TaPd₄Pt in C2/m was studied in r2SCAN, where its volume per atom equals 15.2 Å^3/atom.
Within r2SCAN, RaPaO3 in Pnma is found to have a distance to the convex hull of 0.0 meV per atom, a crystal binding energy relative to isolated atoms of 6.72 eV per atom, a mass density of 9.21 g/cc and a SOC-corrected formation energy of -3.442 eV per atom.
NaTl₂NpTe₄ in P2/m was studied in HSE06, where its calculated band-gap energy equals 0.00 eV.
Within r2SCAN, Ti2Co3Zn in P4/mmm is found to have a maximum spin moment within an atomic sphere of 1.27 Bohr magnetons.
Cs₃Ta₂S₁₁ in P2₁/c was studied in r2SCAN+rVV10, where its number of electrons in occupied 5p states per Cs atom equals 6.0, its normalized first moment of the occupied Cs 5p projected density of states about the VBM equals -7.97 eV, its number of electrons in occupied 5d states per Ta atom equals 3.7, its number of electrons in occupied 3p states per S atom equals 4.4 and its normalized first moment of the occupied S 3p projected density of states about the VBM equals -2.99 eV.
Within r2SCAN, Sr₂Sc₄As₃O₂ in I4/mmm is found to have a Drude plasma energy ħΩ_p of 2.51 eV, a Fermi-surface rms average of v_F of 3.60 ×10⁵ m/s, a figure of merit ρ_0λ of 30.3 ×10⁻¹⁶ Ω m², a minimum plasma energy ħω_p of 0.87 eV, a largest intraband plasma frequency of 3.01 eV and a resistivity scaling figure of merit ρλ for the best axis of 21.0 ×10⁻¹⁶ Ω m².
Within r2SCAN shifted to the HSE06 gap, CsAcO₂ in R3̄m is found to have a direct absorption onset at α = 1 μm⁻¹ of 4.08 eV, a calculated absorption onset relative to the band gap of 0.32 eV, a direct absorption onset at α = 10 μm⁻¹ of 5.32 eV, a direct contribution to the absorption coefficient at 589 nm of 0.00 per μm and an ideal solar cell efficiency for a 0.5 μm thick absorber with direct absorption only of 0.0 %.
Within r2SCAN, Pd₆AuZn₅ in Immm is found to have a formation energy of -0.54 eV per atom.